First-principles data

## 4H-silicon carbide, F-As pair (F_i–As_Si), 4H polytype, charge 0, on the Si site with 4 C at 1.88 to 1.89 Å, atom: C with 3 Si at 1.85 to 1.96 Å, 1 As at 1.95 Å and 1 F at 2.26 Å, 2.0 Å from the defect
r2SCAN ΔSCF results
remark: such values missed their lab check
C 1s core-level shift relative to the same site in the perfect crystal: 0.51 eV
C 1s core-level binding energy shift relative to the average over C sites in the perfect crystal: 0.48 eV
initial-state component of the carbon 1s XPS chemical shift, referenced to the same crystallographic site in the defect-free host: 0.70 eV
final-state relaxation contribution to the C 1s BE shift from the perfect-lattice value at the same site: -0.19 eV

## aqueous conversion of [CeF2(H2O)7]²⁺ (tricapped trigonal prismatic, singlet) to [CeF2(H2O)6]²⁺ (dodecahedral, singlet), balanced with H2O(l)
r2SCAN-D4/SMD//B3LYP-D4 with no outer waters results
remark: not checked against measurements
standard free energy change ΔG° at 25 °C: -17.5 kJ/mol

## monoclinic hafnium oxide (P2_1/c), Cu-In pair (Cu_i–In_Hf), charge +2, atom: O with 1 Cu at 1.82 Å, 2 Hf at 2.15 to 2.22 Å and 1 In at 2.27 Å, 1.8 Å from the defect
HSE06 ΔSCF on r2SCAN geometries results
remark: such values missed their lab check
O 1s core-level shift relative to the same site in the perfect crystal: 1.24 eV
O 1s core-level binding energy shift relative to the average over O sites in the perfect crystal: 0.98 eV

## amorphous In-Ga-O with In:Ga = 3:1, O atom (neighbours Ga at 1.85 Å (which has 4 O), In at 2.16 Å (5 O), In at 2.24 Å (3 O); 3.08 Å from the defect) at an O vacancy (charge 0; the missing O was bonded to 3 In; nearest metals In at 1.6 Å, In at 2.2 Å, In at 2.6 Å, In at 2.8 Å and Ga at 3.0 Å)
r2SCAN with a full core hole results
remark: such values missed their lab check; a learned potential made the glass
O K-edge NEXAFS onset shift referenced to the same atom without the defect: -0.21 eV
ΔE_centroid (O K-edge XAS, relative to the same atom without the defect): -0.20 eV

## bare β-Si3N4(10-10), surface N atom (bonded to 2 Si, and to Zn of the adsorbate; level with the adsorbate-free surface's top heavy atom; one of 2 alike) beside reacted ZnEt2 (split into C2H5Zn (on N) and C2H5 (on Si)), coverage 0.76 per nm²
PBEsol ΔSCF on r2SCAN+rVV10 geometries results
remark: its lab check passed, but had no case like this; other products may be lower
BE(N 1s) relative to E_vac of the surface prior to adsorption (single-line experimental calibration): 402.09 eV
N 1s binding energy shift relative to the substrate peak: -1.57 eV

## single rhodium adatom at a close-packed step of Ag(100)
PBEsol results
remark: the same calculation in r2SCAN+rVV10 missed its lab check on metal adatoms; the adatom is metastable, as it's lower once it enters or rearranges the surface
adsorption energy at the base of the step, with respect to an isolated atom (negative means binding): -4.547 eV

## amorphous In-Zn-O with In:Zn = 5:1, Zn atom (bonded to 4 O; 2.75 Å from the defect) at an O vacancy holding one H (charge -1; as H on metal; the missing O was bonded to 3 In; nearest metals In at 1.7 Å, In at 2.0 Å, In at 2.3 Å, In at 2.9 Å and Zn at 3.4 Å)
HSE06 on r2SCAN geometries results
remark: such values missed their lab check; a learned potential made the glass; the structure isn't a minimum in HSE06; it may ionize in a larger cell; metals trap two of the electrons, and in HSE06 such forms are almost never as stable as charge +1
⁶⁷Zn quadrupole coupling constant (C_Q): -19.0 MHz

## freestanding (100)-oriented cubic fluorite CeO2 (Fm-3m) film 6 cation layers thick, lateral cell dimensions optimized, as-cut areas used, no adsorbates
PBEsol on r2SCAN+rVV10 geometries results
remark: not checked against measurements
specific surface energy (mean of both faces): 1.48 J/m^2
energy with respect to the fluorite-type bulk (Fm-3m): 452.3 meV per cation
magnitude of the vacuum potential step across the slab: 0.00 eV

## Ru(10-10) + 6.5 Br/nm² (adsorbed on the bare surface), reaction Br(g) → Br(surface), cell area 0.92 nm²
rev-vdW-DF2//r2SCAN+rVV10 results
remark: r2SCAN+rVV10 missed its lab check; r2SCAN+rVV10's magnetism here may be an artefact
coverage-averaged reaction energy, 0 → this coverage: -3.56 eV

## elementary step Si3H8* → SiH3SiH2SiH2* + H* on the Si termination of tetragonal WSi2(112) at 12.9 nm⁻² O precoverage, A = 1.24 nm²
r2SCAN+rVV10//rev-vdW-DF2 results
remark: the same calculation in rev-vdW-DF2 missed its lab check on clean surfaces' barriers; the surface itself rearranges; may include a further rebuilding of the surface; it binds differently on the clean surface
transition-state energy relative to that on the clean surface, both referenced to the gas phase: 0.65 eV

## tungsten carbide (P-6m2), WC-type, uniaxial strain perpendicular to (11-20), lateral lattice parameters fixed
r²SCAN results
interatomic distance of the most elongated W-C neighbor pair at 15% strain in tension: 2.345 angstrom
interatomic distance of the most elongated W-C neighbor pair at 18% strain in tension: 2.378 angstrom
interatomic distance of the most elongated W-C neighbor pair at 21% strain in tension: 2.413 angstrom
interatomic distance of the most elongated W-C neighbor pair at 24% strain in tension: 2.450 angstrom
interatomic distance of the most elongated W-C neighbor pair at 27% strain in tension: 2.487 angstrom
interatomic distance of the most elongated W-C neighbor pair at 30% strain in tension: 2.526 angstrom

## SiH2I adsorbate on the Si-terminated (011) surface of PtSi (axis setting b < a < c) precovered with 6.3 I atoms per nm², A = 1.58 nm²
rev-vdW-DF2 results
remark: the surface itself rearranges
net Bader charge of the adsorbate: 0.09 e
change in work function due to adsorption: 0.06 eV
maximum harmonic vibrational wavenumber of the adsorbate: 2206 cm-1

## a-InGaZnO (In:Ga:Zn = 5:1:6), O atom (bonded to 1 In and 3 Zn; 2.11 Å from the defect) at interstitial H (charge +1; as a hydroxyl; nearest metals Zn at 2.5 Å, Zn at 2.5 Å, Zn at 2.5 Å, Zn at 2.6 Å and Zn at 2.8 Å)
r²SCAN results
remark: not checked against measurements; a learned potential made the glass; includes a lasting rearrangement of the glass; without the cell's charged background, about 0.2 eV higher per unit of positive charge; with the core hole its sign may differ
initial-state O 1s core-level shift (CLS) from the mean O binding energy in the defect-free film: 0.20 eV
ΔEB(O 1s, initial state) with respect to the same site in the defect-free cell: -0.02 eV

## ordered Hf0.5Zr0.5O2 (Pc), Y-F pair (Y_Hf–F_O), polar orthorhombic phase, Hf and Zr in alternate (001) planes, charge -2, on the O site with 2 Zr at 2.04 to 2.16 Å and 1 Hf at 2.13 Å, atom: Y with 7 O at 2.15 to 2.56 Å and 1 F at 2.35 Å, part of the defect
HSE06 ΔSCF on r2SCAN geometries results
remark: such values missed their lab check, which had only other elements
ΔEB(Y 3d) relative to Y_Hf (q = -1): 0.08 eV

## F-doped MgZnO2 (Pmc2₁), 6.25% F_O, 2.6×10²¹ cm⁻³, ordered alloy, periodic array of neutral dopants, site beside 2 Mg and 2 Zn, at the undoped r2SCAN lattice, site symmetry m, no spin-orbit coupling
LAK on r2SCAN geometries results
remark: not checked against measurements; another form is close in energy, and other methods may prefer it
rigid-band EF − E_CBM of the pure host at equal electron concentration: 1.553 eV
g(EF) of the undoped host in the rigid-band model at equal electron concentration: 3.4e+21 per eV per cm³

## clean Mo(110) surface, C atom (in C10H24N3W; bonded to 3 H and C; one of 6 alike) of reacted W(NtBu)2(NMe2)2 (split into C10H24N3W (on Mo) and C2H6N (on Mo)), adsorbate coverage of 0.65 per nm²
RPBE ΔSCF on r2SCAN+rVV10 geometries results
remark: its lab check passed, but had no case like this; other products may be lower; the hole is probably overscreened in this small cell; a charge-transfer final state, so the main line may lie higher
C 1s BE (vs. EF, one-point calibration to experiment): 285.41 eV